Relaxed structures from a DFT study of a Si vacancy near the interface of ZrO2/SiO2 on Si(001)

They can include metastable forms and reference structures, such as a clean host or a free molecule. Learned potentials proposed many of the starting structures, and made any amorphous part.

A periodic cell (H4O130Si121Zr33, charge -4), relaxed in r2SCAN:
288
Lattice="10.8885 0 0 0 10.8885 0 1.0815 -0.3679 38.1182" pbc="T T T"
O 3.053 8.334 0.013
O 2.913 2.783 0.183
Si 4.088 3.914 0.337
O 8.356 8.161 0.251
Si 9.509 9.308 0.332
Si 2.055 7.106 0.441
Si 1.656 1.788 0.493
Si 4.149 9.449 0.52
Si 7.561 1.847 0.631
Si 7.267 7.001 0.584
Si 9.245 3.629 0.691
Si 0.293 8.195 1.615
Si 2.884 0.132 1.728
Si 5.727 2.84 1.711
Si 8.532 0.065 1.773
Si 3.079 5.515 1.783
Si 5.673 8.215 1.812
Si 0.174 2.824 1.942
Si 8.405 5.438 1.907
Si 4.319 1.496 3.1
Si 9.904 6.839 3.129
Si 1.575 9.581 3.072
Si 7.075 9.607 3.092
Si 6.983 4.148 3.228
Si 1.631 4.223 3.181
Si 4.38 6.839 3.218
Si 9.836 1.336 3.251
Si 5.666 0.062 4.428
Si 8.442 8.2 4.418
Si 8.412 2.747 4.506
Si 2.933 8.228 4.465
Si 0.301 0.003 4.566
Si 3.017 2.899 4.568
Si 5.688 5.485 4.612
Si 0.384 5.576 4.628
Si 7.024 1.38 5.814
Si 9.806 4.141 5.839
Si 7.071 6.895 5.848
Si 9.755 9.533 5.832
Si 4.341 9.557 5.803
Si 1.652 1.443 5.859
Si 4.297 4.317 6.093
Si 1.812 6.888 6.061
Si 2.957 0.009 7.186
Si 8.35 -0.017 7.157
Si 5.656 2.724 7.156
Si 0.313 2.834 7.225
Si 8.384 5.456 7.188
Si 5.484 8.014 7.189
Si 11.089 8.168 7.179
Si 3.516 6.081 7.852
Si 6.937 9.453 8.445
Si 4.307 1.374 8.543
Si 9.735 1.385 8.476
Si 6.991 4.06 8.526
Si 1.74 4.3 8.51
Si 1.54 9.524 8.522
Si 9.742 6.792 8.56
Si 5.381 5.372 9.633
Si 2.868 7.916 9.614
Si 5.644 -0.062 9.845
Si 11.005 -0.046 9.836
Si 8.319 2.661 9.861
Si 2.905 2.756 9.851
Si 11.069 5.384 9.905
Si 8.282 8.121 9.854
Si 4.257 9.349 11.038
Si 1.516 1.334 11.072
Si 6.807 6.71 11.068
Si 9.638 4.033 11.204
Si 1.528 6.793 11.203
Si 9.636 9.482 11.241
Si 6.973 1.288 11.266
Si 4.297 4.043 11.255
Si 2.914 -0.055 12.309
Si 11.02 2.605 12.446
Si 8.2 5.406 12.491
Si 5.619 2.652 12.648
Si 2.92 5.459 12.569
Si 5.599 8.091 12.557
Si 11.039 8.123 12.564
Si 8.274 -0.098 12.681
Si 1.494 4 13.711
Si 1.608 9.547 13.728
Si 4.207 1.201 13.864
Si 9.724 1.266 13.924
Si 9.62 6.75 13.862
Si 6.943 4.062 14.011
Si 4.199 6.847 14.028
Si 6.932 9.395 14.102
Si 2.58 2.447 15.043
Si 10.856 5.144 15.02
Si 0.508 0.131 15.149
Si 8.667 2.925 15.169
Si 3.223 8.701 15.195
Si 5.035 10.319 15.199
Si 5.789 5.703 15.316
Si 8.183 7.777 15.441
O 1.503 1.348 15.606
O 9.789 4.037 15.659
O 7.003 6.7 15.774
H 0.718 5.831 16.098
O 3.044 3.236 16.395
O 8.106 2.171 16.509
H 5.32 -0.129 16.596
O 11.159 10.192 16.553
O 5.07 5.357 16.743
O 2.446 8.591 16.672
O 8.87 8.033 16.929
Si 1.247 9.307 17.523
Si 2.558 3.319 17.94
Si 7.832 2.686 18.019
O 6.459 3.543 17.952
O 1.042 3.945 18.047
O 9.99 5.867 17.988
Si 5.274 4.624 18.162
Si 9.742 7.46 18.19
O 11.186 8.19 18.203
O 9.213 3.421 18.488
O 2.61 1.841 18.563
O 3.788 4.142 18.634
Si 10.479 4.455 18.641
O 1.928 10.208 18.678
O 7.446 1.451 18.954
O 5.859 5.566 19.341
Si 2.026 0.697 19.534
O 8.986 7.716 19.624
O 11.413 1.19 19.917
O 6.595 10.067 19.993
O 10.706 4.7 20.211
Si 7.502 0.506 20.258
O 9.091 0.189 20.453
O 2.909 0.529 20.865
Si 6.33 5.195 20.857
Si 10.346 0.97 21.092
O 7.79 4.538 21.053
Si 9.183 7.985 21.232
O 4.039 8.156 21.44
Zr 5.877 8.839 21.382
O 5.278 4.116 21.493
O 7.054 1.214 21.627
O 6.312 6.636 21.602
O 10.4 8.906 21.568
O 3.235 5.706 21.717
Zr 9.675 4.436 21.833
O 9.982 2.374 21.874
O 7.844 8.56 22.032
O 9.316 6.571 22.082
O 2.836 3.116 22.188
O 1.562 7.641 22.238
Si 3.88 4.33 22.253
Si 3.079 7.202 22.333
O 10.982 0.238 22.392
O 5.248 10.31 22.64
Zr 3.186 0.937 22.808
O 11.244 4.762 23.157
Zr 0.717 9.186 23.174
Zr 7.573 6.669 23.387
O 2.579 9.943 23.38
Zr 6.591 0.909 23.552
O 4.874 1.979 23.611
O 1.599 1.764 23.783
O 3.847 4.547 23.916
O 6.426 5.051 23.928
Zr 10.419 1.519 24.025
O 8.398 2.044 24.046
O 8.82 4.875 23.979
O 3.511 7.228 23.953
Zr 1.826 3.795 24.165
O 5.963 7.688 24.181
Zr 4.612 9.328 24.518
Zr 10.402 6.007 24.776
O 8.746 7.458 24.849
O 11.435 7.837 24.761
O 6.525 10.206 24.845
O 10.647 10.624 24.86
Zr 7.474 3.645 25.135
Zr 4.979 5.983 25.057
O 3.751 0.364 25.175
O 10.974 3.066 25.311
O 1.373 5.459 25.459
O 6.533 1.745 25.588
Zr 4.481 2.264 25.762
O 2.658 3.078 25.97
O 5.562 4.069 26.083
O 3.509 8.642 26.099
Zr 2.01 7.277 26.192
O 6.694 6.312 26.437
O 3.701 6.032 26.639
O 9.848 6.026 26.691
O 8.602 9.766 26.66
Zr 6.611 -0.21 26.832
Zr 8.315 7.65 26.872
Zr 10.484 10.417 26.919
O 7.995 3.766 27.036
O 1.549 0.799 27.061
O 1.236 9.127 27.077
Zr 3.142 10.418 27.056
O 9.967 1.484 27.169
Zr 0.957 2.714 27.224
O 4.74 1.073 27.483
O 6.581 8.772 27.727
Zr 6.509 4.972 28.002
O 1.759 6.78 28.224
O 9.976 7.968 28.167
O 7.285 1.149 28.325
O 10.408 3.935 28.344
Zr 8.883 2.49 28.534
O 2.274 3.737 28.473
Zr 3.368 5.463 28.643
O 4.904 3.776 28.668
O 8.064 6.179 28.679
Zr 10.012 5.897 28.865
O 5.194 6.452 28.994
O 2.836 9.611 29.044
O 10.6 10.36 29.083
Zr 0.829 8.556 29.157
Zr 5.614 1.918 29.298
Zr 5.833 8.357 29.541
O 0.89 1.895 29.599
O 7.306 3.491 29.568
O 5.408 10.485 29.761
O 3.749 1.503 30.08
O 11.025 7.015 30.335
Zr 2.365 2.969 30.388
O 9.234 1.876 30.473
O 2.859 5.141 30.554
O 7.425 8.217 30.609
Zr 3.609 10.353 30.697
Zr 10.888 0.515 30.792
O 9.58 4.654 30.968
O 4.501 8.522 31.147
O 1 9.414 31.093
O 5.869 2.525 31.442
Zr 7.931 3.266 31.565
O 1.979 0.911 31.84
O 1.089 3.702 31.908
Si 10.609 4.522 32.191
Si 7.731 8.45 32.171
O 3.557 3.425 32.271
O 7.123 4.98 32.309
Zr 11.196 7.924 32.35
O 9.889 0.111 32.527
O 2.454 7.247 32.474
O 9.198 7.926 32.474
O 7.457 10.001 32.539
Si 4.875 2.631 32.722
Zr 2.549 5.211 32.672
O 11.256 5.854 32.833
O 7.833 1.756 32.869
O 3.23 9.879 32.94
O 6.556 7.627 33.025
O 4.295 1.164 33.138
Si 8.413 0.287 33.154
Si 2.783 0.522 33.212
O 4.786 5.971 33.214
Zr 4.121 8.003 33.188
O 9.823 3.625 33.33
Si 6.432 5.971 33.344
O 5.479 3.347 34.069
O 11.241 8.746 34.182
O 1.974 0.818 34.552
O 2.459 5.252 34.653
O 8.268 0.103 34.782
O 7.242 5.856 34.763
Si 10.036 3.472 34.973
O 3.443 7.665 35.059
O 11.556 2.912 35.333
O 8.838 2.543 35.5
O 9.694 4.942 35.544
O 9.297 7.495 35.498
O 3.527 2.587 35.568
Si 5.153 2.847 35.601
Si 10.794 8.17 35.611
Si 2.006 1.984 35.688
Si 8.536 6.082 35.734
Si 2.478 6.499 35.682
Si 7.849 1.285 35.801
O 6.239 1.621 35.768
O 11.857 7.011 35.991
O 5.481 3.861 36.84
O 10.848 9.259 36.847
O 2.931 5.946 37.145
O 1.925 1.298 37.156
O 7.931 6.006 37.241
O 8.206 0.825 37.298
H 5.876 9.662 37.427
H 10.81 3.682 37.477

A periodic cell (H4O130Si121Zr33, charge -4), relaxed in r2SCAN:
288
Lattice="10.8885 0 0 0 10.8885 0 1.0815 -0.3679 38.1182" pbc="T T T"
O 2.949 8.334 0.016
O 2.821 2.784 0.181
O 8.275 8.163 0.232
Si 3.999 3.911 0.335
Si 9.423 9.317 0.315
Si 1.952 7.104 0.438
Si 1.563 1.784 0.473
Si 7.154 7.028 0.549
Si 4.052 9.449 0.504
Si 7.463 1.848 0.633
Si 9.133 3.632 0.682
Si 0.183 8.19 1.617
Si 2.789 0.122 1.707
Si 5.628 2.84 1.72
Si 8.441 0.063 1.769
Si 2.988 5.517 1.775
Si 5.587 8.243 1.809
Si 0.068 2.811 1.908
Si 8.248 5.442 1.867
Si 4.225 1.47 3.079
Si 1.517 4.211 3.133
Si 9.706 6.849 3.091
Si 1.494 9.567 3.065
Si 6.988 9.627 3.114
Si 9.748 1.337 3.247
Si 6.87 4.162 3.242
Si 4.301 6.847 3.202
Si 5.587 0.084 4.449
Si 0.218 -0.013 4.549
Si 8.308 2.751 4.498
Si 2.893 2.853 4.502
Si 0.162 5.534 4.502
Si 2.874 8.229 4.468
Si 8.302 8.206 4.484
Si 5.59 5.522 4.642
Si 1.568 1.419 5.841
Si 9.674 4.138 5.845
Si 9.686 9.54 5.848
Si 4.273 9.584 5.833
Si 6.934 1.427 5.852
Si 1.526 6.86 5.853
Si 4.17 4.242 5.994
Si 6.912 6.918 5.98
Si 2.906 0.036 7.194
Si 8.323 0.031 7.161
Si 5.587 2.8 7.217
Si 11.065 2.758 7.181
Si 8.323 5.498 7.24
Si 11.069 8.206 7.197
Si 2.887 5.718 7.408
Si 5.427 8.205 7.39
Si 9.727 1.34 8.513
Si 1.553 4.129 8.516
Si 1.765 9.33 8.51
Si 7.006 9.546 8.525
Si 4.308 1.366 8.568
Si 6.886 4.193 8.6
Si 9.756 6.808 8.582
Si 3.635 7.462 9.235
Si 11.155 10.756 9.786
Si 5.694 -0.009 9.919
Si 8.323 2.718 9.884
Si 2.958 2.782 9.868
Si 11.118 5.425 9.939
Si 5.441 5.638 9.931
Si 8.358 8.158 9.906
Si 1.832 6.779 11.03
Si 4.384 9.261 11.006
Si 1.608 1.288 11.061
Si 9.719 4.028 11.222
Si 7.06 1.312 11.307
Si 4.361 4.072 11.314
Si 7.012 6.753 11.264
Si 9.781 9.476 11.254
Si 3.025 -0.115 12.278
Si 11.113 2.571 12.435
Si 0.368 8.072 12.46
Si 8.374 5.388 12.599
Si 2.981 5.456 12.619
Si 5.728 8.154 12.639
Si 8.391 -0.102 12.693
Si 5.707 2.66 12.675
Si 1.569 3.965 13.727
Si 1.715 9.521 13.727
Si 4.29 1.178 13.843
Si 9.827 1.262 13.939
Si 9.826 6.76 13.875
Si 4.299 6.865 14.049
Si 7.033 4.051 14.059
Si 7.059 9.431 14.167
Si 2.669 2.411 15.045
Si 10.972 5.114 15.066
Si 0.599 0.095 15.159
Si 8.761 2.904 15.203
Si 3.329 8.714 15.228
Si 5.139 10.345 15.229
Si 5.897 5.726 15.327
Si 8.326 7.785 15.43
O 1.607 1.3 15.611
O 9.862 4.037 15.689
O 7.147 6.696 15.745
H 0.876 5.743 16.147
O 3.136 3.187 16.405
O 8.236 2.116 16.541
H 5.372 -0.05 16.619
O 11.253 10.173 16.574
O 2.557 8.617 16.712
O 5.166 5.416 16.76
O 8.998 8.014 16.927
Si 1.343 9.311 17.566
O 6.56 3.556 17.866
Si 7.91 2.675 18.026
Si 2.649 3.277 17.952
O 10.105 5.835 17.988
O 1.13 3.899 18.062
Si 5.365 4.612 18.14
Si 9.853 7.427 18.186
O 11.29 8.171 18.23
O 9.288 3.402 18.521
O 2.703 1.815 18.604
O 3.884 4.123 18.617
Si 10.572 4.423 18.658
O 2.001 10.202 18.743
O 7.43 1.492 18.992
O 5.958 5.509 19.35
Si 2.138 0.69 19.619
O 9.044 7.654 19.6
O 6.686 10.024 19.95
O 0.64 1.193 20.013
Si 7.585 0.474 20.232
O 10.803 4.685 20.224
O 9.188 0.191 20.304
O 3.014 0.534 20.942
Si 6.424 5.146 20.866
Si 10.373 0.956 21.09
O 7.883 4.525 21.117
Si 9.273 7.943 21.193
Zr 6.018 8.769 21.331
O 5.355 4.102 21.523
O 10.511 8.856 21.456
O 6.395 6.622 21.558
O 7.226 1.091 21.665
O 3.363 5.689 21.835
O 10.009 2.359 21.877
Zr 9.812 4.417 21.873
O 4.152 8.188 21.96
O 7.939 8.558 22
O 9.388 6.564 22.094
O 2.891 3.121 22.202
Si 3.981 4.278 22.333
O 1.572 7.567 22.257
O 10.819 0.157 22.431
Si 3.056 7.118 22.488
O 5.462 10.212 22.605
Zr 3.212 1.081 22.947
Zr 0.7 9.166 23.148
O 11.335 4.763 23.205
Zr 7.639 6.616 23.37
O 2.557 9.895 23.353
O 5.1 1.953 23.463
Zr 6.676 0.81 23.571
O 1.454 1.757 23.707
O 3.984 4.45 24.009
O 8.887 4.865 24.003
O 6.502 5.021 23.953
Zr 10.388 1.483 24.055
O 8.409 2.032 24.053
O 5.921 7.609 24.09
O 3.376 7.153 24.153
Zr 4.443 9.186 24.172
Zr 1.913 3.664 24.29
Zr 10.491 5.969 24.806
O 8.747 7.465 24.838
O 11.477 7.81 24.751
O 10.633 10.565 24.881
O 3.718 0.373 25.041
O 6.204 10.134 24.97
Zr 7.52 3.611 25.141
Zr 5.066 5.957 25.111
O 10.947 3.067 25.378
Zr 4.457 2.352 25.52
O 6.577 1.689 25.602
O 1.412 5.471 25.589
O 2.637 3.021 26.135
O 5.635 4.096 26.143
Zr 2.143 7.33 26.131
O 3.717 8.801 26.1
O 6.689 6.37 26.469
O 8.536 9.814 26.611
O 9.796 6.042 26.703
O 3.782 6.073 26.676
Zr 6.698 -0.142 26.832
Zr 8.296 7.657 26.838
Zr 10.475 10.384 26.923
Zr 3.057 10.565 26.938
O 1.421 0.792 27.022
O 1.293 9.148 26.997
O 8.008 3.79 27.054
O 9.88 1.453 27.191
Zr 0.899 2.751 27.272
O 4.717 0.893 27.44
O 6.438 8.9 27.715
Zr 6.483 4.958 28.016
O 9.998 8.065 28.068
O 1.844 6.877 28.202
O 7.238 1.168 28.343
O 10.357 3.965 28.367
Zr 8.857 2.514 28.54
O 2.171 3.848 28.521
O 4.849 3.773 28.669
Zr 3.361 5.506 28.658
O 8.045 6.244 28.673
Zr 9.973 5.937 28.831
O 5.208 6.461 29.027
O 2.828 9.703 28.966
Zr 0.873 8.58 29.111
O 10.613 10.377 29.074
Zr 5.533 1.906 29.291
Zr 5.755 8.403 29.538
O 0.851 1.926 29.563
O 7.26 3.508 29.561
O 5.366 10.563 29.875
O 3.659 1.548 30.03
O 11.002 7.063 30.277
Zr 2.311 3.028 30.384
O 9.207 1.898 30.476
O 2.854 5.197 30.577
O 7.374 8.296 30.564
Zr 3.526 10.395 30.673
Zr 10.861 0.541 30.773
O 9.515 4.685 30.967
O 4.393 8.532 31.107
O 1.033 9.437 31.058
O 5.811 2.532 31.429
Zr 7.879 3.285 31.554
O 1.927 0.947 31.827
O 1.028 3.743 31.896
Si 7.685 8.479 32.132
Si 10.547 4.562 32.185
O 3.498 3.447 32.266
O 7.046 4.99 32.279
Zr 11.155 7.967 32.314
O 9.152 7.942 32.413
O 9.849 0.104 32.496
O 2.387 7.283 32.482
O 7.412 10.016 32.547
Si 4.819 2.655 32.71
Zr 2.496 5.244 32.666
O 11.197 5.9 32.809
O 7.802 1.771 32.855
O 3.172 9.909 32.94
O 6.501 7.644 32.963
Si 8.38 0.301 33.141
O 4.237 1.192 33.136
Si 2.726 0.552 33.202
O 4.72 6.003 33.194
Zr 4.057 8.038 33.17
O 9.768 3.667 33.331
Si 6.365 5.997 33.304
O 5.418 3.372 34.06
O 11.169 8.78 34.152
O 1.897 0.854 34.527
O 2.399 5.271 34.647
O 7.179 5.888 34.719
O 8.242 0.131 34.772
Si 9.971 3.508 34.974
O 3.392 7.682 35.049
O 11.491 2.948 35.334
O 8.775 2.572 35.498
O 9.617 4.975 35.549
O 9.228 7.525 35.465
O 3.463 2.602 35.559
Si 5.09 2.859 35.587
Si 10.725 8.199 35.582
O 6.179 1.633 35.739
Si 1.937 2.01 35.672
Si 8.458 6.119 35.705
Si 2.415 6.523 35.668
Si 7.792 1.307 35.786
O 11.794 7.046 35.959
O 5.411 3.856 36.842
O 10.768 9.275 36.832
O 1.85 1.302 37.129
O 2.838 5.955 37.136
O 7.815 6.063 37.196
O 8.12 0.844 37.29
H 5.778 9.646 37.403
H 10.688 3.685 37.467

A periodic cell (H4O130Si121Zr33, charge -4), relaxed in r2SCAN:
288
Lattice="10.8885 0 0 0 10.8885 0 1.0815 -0.3679 38.1182" pbc="T T T"
O 3.049 8.349 0.012
O 2.906 2.792 0.177
O 8.351 8.171 0.238
Si 4.079 3.925 0.332
Si 9.499 9.323 0.32
Si 2.046 7.125 0.44
Si 1.646 1.802 0.491
Si 4.143 9.464 0.523
Si 7.551 1.858 0.627
Si 7.255 7.017 0.575
Si 9.236 3.638 0.689
Si 0.283 8.211 1.609
Si 2.875 0.144 1.729
Si 5.718 2.851 1.71
Si 8.522 0.074 1.767
Si 3.069 5.527 1.777
Si 5.666 8.227 1.813
Si 0.166 2.834 1.941
Si 8.392 5.45 1.899
Si 4.313 1.506 3.101
Si 9.894 6.848 3.121
Si 1.569 9.59 3.071
Si 7.07 9.616 3.093
Si 9.83 1.342 3.249
Si 1.626 4.232 3.179
Si 6.977 4.156 3.226
Si 4.374 6.846 3.215
Si 5.66 0.069 4.428
Si 8.437 8.206 4.417
Si 8.406 2.752 4.505
Si 2.925 8.233 4.464
Si 0.294 0.01 4.567
Si 3.011 2.909 4.571
Si 5.683 5.492 4.612
Si 0.374 5.585 4.622
Si 7.02 1.384 5.816
Si 9.804 4.144 5.838
Si 7.069 6.899 5.849
Si 9.751 9.536 5.833
Si 4.338 9.559 5.802
Si 1.649 1.447 5.86
Si 4.298 4.322 6.098
Si 1.805 6.888 6.056
Si 2.956 0.011 7.187
Si 8.347 -0.016 7.159
Si 5.655 2.727 7.162
Si 0.311 2.836 7.227
Si 8.382 5.457 7.19
Si 5.482 8.017 7.191
Si 11.086 8.168 7.179
Si 3.513 6.078 7.855
Si 4.308 1.372 8.548
Si 9.737 1.381 8.478
Si 6.995 4.058 8.533
Si 1.74 4.295 8.518
Si 1.542 9.519 8.521
Si 6.938 9.45 8.45
Si 9.743 6.789 8.563
Si 5.385 5.369 9.641
Si 2.868 7.909 9.613
Si 11.009 -0.051 9.838
Si 5.644 -0.066 9.852
Si 8.324 2.654 9.865
Si 2.909 2.751 9.86
Si 11.069 5.379 9.912
Si 8.283 8.114 9.86
Si 4.26 9.338 11.042
Si 1.523 1.322 11.079
Si 6.813 6.698 11.079
Si 9.644 4.02 11.213
Si 1.534 6.785 11.208
Si 9.643 9.474 11.245
Si 6.979 1.282 11.272
Si 4.305 4.037 11.263
Si 2.913 -0.073 12.32
Si 11.031 2.593 12.457
Si 8.203 5.386 12.501
Si 2.927 5.453 12.576
Si 5.604 8.082 12.563
Si 11.046 8.115 12.571
Si 8.283 -0.106 12.685
Si 5.626 2.644 12.656
Si 1.509 3.988 13.72
Si 1.612 9.532 13.752
Si 4.216 1.185 13.865
Si 9.737 1.249 13.933
Si 9.63 6.729 13.858
Si 6.948 4.045 14.032
Si 4.204 6.843 14.039
Si 6.943 9.384 14.104
Si 10.867 5.129 15.024
Si 2.598 2.433 15.051
Si 0.517 0.119 15.177
Si 8.681 2.903 15.182
Si 3.234 8.697 15.219
Si 5.05 10.31 15.204
Si 5.792 5.697 15.326
Si 8.197 7.758 15.433
O 1.51 1.344 15.607
O 9.799 4.022 15.664
O 7.011 6.692 15.778
H 0.731 5.821 16.096
O 3.076 3.199 16.41
O 8.149 2.13 16.524
H 5.338 -0.129 16.598
O 11.19 10.204 16.598
O 2.474 8.606 16.707
O 5.064 5.373 16.756
O 8.903 8.007 16.912
Si 1.274 9.313 17.571
O 6.489 3.549 17.882
Si 7.846 2.674 18.02
Si 2.582 3.276 17.956
O 1.065 3.906 18.045
O 10.027 5.837 17.977
Si 5.292 4.601 18.152
Si 9.771 7.429 18.173
O 11.206 8.175 18.212
O 9.229 3.4 18.502
O 2.629 1.805 18.587
O 3.815 4.11 18.64
Si 10.506 4.426 18.645
O 1.952 10.185 18.75
O 7.385 1.478 18.978
O 5.898 5.514 19.345
Si 2.095 0.679 19.62
O 8.981 7.661 19.596
O 6.648 10.019 19.948
O 0.601 1.175 20.03
Si 7.544 0.471 20.226
O 10.753 4.686 20.208
O 9.147 0.188 20.298
O 2.989 0.533 20.93
Si 6.399 5.15 20.854
Si 10.325 0.947 21.099
O 7.859 4.526 21.091
Si 9.245 7.946 21.187
Zr 5.995 8.767 21.336
O 10.498 8.844 21.436
O 5.339 4.102 21.521
O 6.38 6.625 21.549
O 7.19 1.095 21.657
O 3.344 5.687 21.832
O 9.978 2.358 21.874
Zr 9.783 4.412 21.87
O 4.13 8.186 21.96
O 7.92 8.566 22.005
O 9.361 6.564 22.084
O 2.88 3.117 22.197
Si 3.965 4.277 22.331
O 1.551 7.559 22.26
O 10.748 0.14 22.444
Si 3.037 7.114 22.488
O 5.433 10.216 22.605
Zr 3.2 1.077 22.939
Zr 0.678 9.162 23.144
O 11.316 4.754 23.196
O 2.532 9.893 23.346
Zr 7.623 6.618 23.369
O 5.087 1.954 23.464
Zr 6.66 0.806 23.569
O 1.431 1.749 23.68
O 6.488 5.02 23.946
O 3.968 4.449 24.007
O 8.872 4.863 23.997
Zr 10.374 1.476 24.071
O 8.395 2.025 24.052
O 5.905 7.609 24.084
O 3.362 7.151 24.152
Zr 4.423 9.184 24.171
Zr 1.897 3.654 24.282
O 11.465 7.809 24.75
Zr 10.482 5.966 24.798
O 8.738 7.463 24.833
O 10.64 10.561 24.894
O 3.706 0.366 25.037
O 6.193 10.13 24.969
Zr 7.505 3.608 25.137
Zr 5.055 5.953 25.109
O 10.945 3.059 25.381
Zr 4.446 2.345 25.517
O 6.565 1.685 25.599
O 1.405 5.468 25.575
O 2.628 3.019 26.129
O 5.625 4.092 26.139
Zr 2.133 7.323 26.128
O 3.711 8.794 26.098
O 6.688 6.364 26.462
O 8.533 9.815 26.605
O 9.798 6.044 26.699
O 3.774 6.07 26.674
Zr 6.692 -0.146 26.83
Zr 8.294 7.656 26.835
Zr 10.472 10.375 26.933
Zr 3.056 10.557 26.943
O 1.425 0.787 27.03
O 8.006 3.786 27.045
O 1.294 9.142 27
O 9.885 1.446 27.195
Zr 0.905 2.745 27.279
O 4.716 0.886 27.437
O 6.447 8.891 27.712
Zr 6.487 4.956 28.014
O 9.999 8.071 28.064
O 1.836 6.865 28.2
O 7.241 1.168 28.335
O 10.361 3.964 28.362
Zr 8.861 2.513 28.537
O 2.183 3.846 28.522
O 4.859 3.766 28.673
Zr 3.365 5.508 28.659
O 8.051 6.243 28.668
Zr 9.982 5.939 28.826
O 5.216 6.457 29.02
O 2.838 9.694 28.966
Zr 0.882 8.579 29.114
O 10.624 10.374 29.083
Zr 5.546 1.905 29.295
Zr 5.777 8.397 29.543
O 0.874 1.926 29.569
O 7.275 3.513 29.561
O 5.38 10.552 29.869
O 3.677 1.539 30.037
O 11.009 7.064 30.276
Zr 2.337 3.028 30.388
O 9.224 1.896 30.47
O 2.876 5.195 30.58
O 7.395 8.287 30.572
Zr 3.54 10.385 30.675
Zr 10.883 0.543 30.777
O 9.542 4.681 30.968
O 4.415 8.524 31.105
O 1.061 9.434 31.059
O 5.836 2.53 31.427
Zr 7.903 3.285 31.556
O 1.95 0.943 31.84
O 1.059 3.741 31.897
Si 7.714 8.479 32.138
Si 10.576 4.558 32.184
O 3.529 3.447 32.27
O 7.087 4.989 32.301
Zr 11.186 7.964 32.32
O 9.184 7.948 32.418
O 9.875 0.108 32.499
O 2.421 7.276 32.485
O 7.44 10.018 32.545
Si 4.849 2.651 32.714
Zr 2.525 5.24 32.676
O 11.228 5.896 32.808
O 7.828 1.773 32.855
O 3.204 9.905 32.937
O 6.537 7.644 32.978
Si 8.406 0.302 33.143
O 4.269 1.188 33.136
Si 2.758 0.547 33.21
O 4.762 6.001 33.212
Zr 4.094 8.033 33.174
O 9.808 3.658 33.331
Si 6.407 5.996 33.328
O 5.461 3.363 34.059
O 11.21 8.772 34.156
O 1.949 0.843 34.549
O 2.438 5.276 34.655
O 7.226 5.892 34.744
O 8.276 0.131 34.772
Si 10.022 3.502 34.974
O 3.429 7.692 35.048
O 11.542 2.94 35.333
O 8.824 2.571 35.498
O 9.676 4.972 35.543
O 9.277 7.523 35.48
O 3.514 2.604 35.563
Si 5.141 2.861 35.593
Si 10.773 8.199 35.592
Si 1.99 2.007 35.687
Si 8.516 6.111 35.722
Si 2.462 6.529 35.677
Si 7.843 1.307 35.794
O 6.23 1.636 35.752
O 11.84 7.045 35.971
O 5.472 3.871 36.834
O 10.829 9.283 36.833
O 2.911 5.976 37.139
O 1.912 1.318 37.153
O 7.907 6.036 37.227
O 8.196 0.843 37.29
H 5.872 9.678 37.431
H 10.8 3.689 37.475
